* Sb_Si defect near the polar-face SiO₂/4H-SiC interface, 1.3 Å from the SiO₂/4H-SiC(0001̄) interface (C face, interface 2), on the SiC side, site bonded to 4 C: TASK (remark: one site in one model; one charge is only metastable; the same calculation in HSE06 missed its lab check) trap energy E_T − E_V for the +1/0 transition, with E_V of 4H-SiC 3.21 eV